{"formula": "ScSiTi", "sg": "P4/nmm", "xc": "optPBE-vdW", "frequency of the lowest Γ-point optical mode (negative values denote imaginary frequencies) [cm⁻¹]": 157.7}
{"formula": "IrMgZn", "sg": "I4mm", "xc": "PET-OMAD-S (machine-learned potential)", "frequency of the lowest Γ-point optical mode (negative values denote imaginary frequencies) [cm⁻¹]": 160.8}
{"formula": "CsKPdH2", "sg": "I4mm", "xc": "DFT (PBEsol)", "frequency of the lowest Γ-point optical mode (negative values denote imaginary frequencies) [cm⁻¹]": 41.48}
{"formula": "Ge6Ta2Ti", "sg": "C222", "xc": "PET-OMAD-S (machine-learned potential)", "frequency of the lowest Γ-point optical mode (negative values denote imaginary frequencies) [cm⁻¹]": 94.85}
{"formula": "ordered Rb0.5K0.5PtO2", "sg": "Amm2", "xc": "MACE-MPA-0 (machine-learned potential)", "frequency of the lowest Γ-point optical mode (negative values denote imaginary frequencies) [cm⁻¹]": 56.81}
{"formula": "S2Sc3Te2", "sg": "C2/m", "xc": "DFT (PBEsol)", "frequency of the lowest Γ-point optical mode (negative values denote imaginary frequencies) [cm⁻¹]": 71.96}
{"formula": "AsCoTi", "sg": "Pnma", "xc": "SevenNet-l3i5 (machine-learned potential)", "frequency of the lowest Γ-point optical mode (negative values denote imaginary frequencies) [cm⁻¹]": 96.49}
{"formula": "ScInSnF6", "sg": "P3", "xc": "rVV10", "frequency of the lowest Γ-point optical mode (negative values denote imaginary frequencies) [cm⁻¹]": 64.15}